PBEsol run on polar orthorhombic (Pca21) ZrO2 with Sr on 3.12% of the cation sites and compensating vacancies on 1.56% of the O sites, (111) film at +3% biaxial strain, one quasi-random Zr31SrO63 cell, single domain, axis 1 the long one and 3 along the polarization as counted from fluorite (remark: not checked against measurements) finished: elastic constant C44 = 53 GPa, elastic constant C55 = 22 GPa, elastic constant C66 = 58 GPa
r2SCAN+rVV10 run on orthorhombic Pca2₁ ZrO2, (001) film at -1% biaxial strain, single domain, axis 1 the long one and 3 along the polarization as counted from fluorite (remark: not checked against measurements) finished: elastic constant C44 = 90 GPa, elastic constant C55 = 97 GPa, elastic constant C66 = 138 GPa
r2SCAN+rVV10 run on orthorhombic Pca2₁ HfO2, (101) film at +3% biaxial strain, single domain, axis 1 the long one and 3 along the polarization as counted from fluorite (remark: not checked against measurements) finished: elastic constant C44 = 83 GPa, elastic constant C55 = 50 GPa, elastic constant C66 = 108 GPa
r2SCAN run on polar Pca2₁ HfO2 containing Sr on 3.12% of cation sites together with compensating O-site vacancies on 1.56% of O sites, (001) film at +2% biaxial strain, one quasi-random Hf31SrO63 cell, single domain, axis 1 the long one and 3 along the polarization as counted from fluorite (remark: not checked against measurements) finished: elastic constant C44 = 84 GPa, elastic constant C55 = 55 GPa, elastic constant C66 = 98 GPa